Calculated properties

| Crystal | Space group | System | Theory | Remark | Surface energy [J/m2] |
|---|---|---|---|---|---|
| MoPt<sub>8</sub> | I4/mmm | (110) face | r²SCAN | - | 1.8 |
| SrCdSn | P-62m | (20-21) surface | r²SCAN | - | 0.7 |
| Zr<sub>5</sub>Ge<sub>2</sub> | C2/c | (311) face | r²SCAN | - | 1.8 |
| Ga<sub>32</sub>As<sub>8</sub>P<sub>23</sub>N | I222 | (110) face | r²SCAN | - | 0.8 |
| Cr<sub>2</sub>B<sub>9</sub>P<sub>13</sub> | P3m1 | (01-11) face, non-spin-polarized | r²SCAN | may be polar | 2.2 |
| Ti<sub>2</sub>Co<sub>2</sub>AlSi | P2<sub>1</sub>/m | (101) face | r²SCAN | - | 1.9 |
| CdSc<sub>2</sub>Se<sub>4</sub> | Fd-3m | (310) face | r²SCAN+rVV10 | - | 0.8 |
| full-Heusler Pd<sub>2</sub>MnSb | - | (110) face | r²SCAN | - | 0.9 |
| TmAg3Cl6 | R-3 | (01-12) surface | r²SCAN | - | 0.2 |
| Zr2Re3Os | R-3 | (01-15) surface | r²SCAN | - | 3.0 |
| Sr<sub>2</sub>PtO<sub>4</sub> | P-62m | (22-41) face | r²SCAN | may be polar | 1.2 |
| BaCaLaZnO<sub>4</sub>F | Fmmm | (101) face | r²SCAN | may be polar | 1.4 |
| Mg<sub>2</sub>Ni<sub>3</sub>Cu | R-3m | (11-26) face, non-spin-polarized | r²SCAN | - | 1.8 |
| orthorhombic LaInO<sub>3</sub> | - | (001) face | r²SCAN | - | 1.2 |
| Ta2Te3 | C2/m | (001) surface | r²SCAN+D4 | - | 0.1 |
| ZrZnGe | Pnma | (112) face | r²SCAN | - | 1.3 |